Calculated properties

1. Ge6Se5Te in C2/m, monoclinic, uniaxially strained by +3% along [100]: GW (G0W0 from r²SCAN) (remark: doubtful: the gap is so narrow that the bands may be crossed or inverted) theoretical bandgap 0.05 eV
2. UO2Br in Cmcm, orthorhombic, uniaxially strained by +0.8% along [100]: r²SCAN+D3(BJ) maximum local spin moment 0.869 μB, strain-induced change in total energy 1.507 meV atom⁻¹, uniaxial stress (tension positive) 2.877 GPa
3. Ti2Pt6B in Fm-3m, cubic: PET-OMat-S (machine-learned potential) (remark: without LO-TO splitting) ω_max(Γ) 570 cm^-1
4. G-phase MnAl12, uniaxially strained by +1.5% along [111]: hybrid DFT (HSE06) theoretical bandgap 0.00 eV
5. KNaMnH6 in P4/nmm, tetragonal: DFT (r2SCAN) electron band mass 0.60 mₑ
6. Pt2Ni in Cmcm, orthorhombic, at the lattice parameters of Ir2Ni: DFT (r2SCAN) magnetic moment per atom 0.48 μ_B/atom
7. ordered Cs0.4Na0.2Li0.4Br in P1, triclinic, uniaxial strain ∥ [100]: +3%, transverse dimensions constant: DFT (r2SCAN) hole conductivity effective mass (directional harmonic mean) 2.014 mₑ
8. PtNi7 in P-6m2, hexagonal: DFT-PBEsol lowest q = 0 optical phonon frequency ν_opt (minus sign if imaginary) 111.2 cm^-1